Crystal; Space group; Case; Theory; Density of states within about 0.2 eV of the Fermi level [states/eV per atom]; Mean Fermi velocity [10⁵ m/s]
Nb1 W3; Pm3̄m; -; PBE; 1.476; 3.416
C1 N1 Ru1 Ti1; P3m1; lattice parameters set to TiNbCN values; PBE; 0.477; 3.276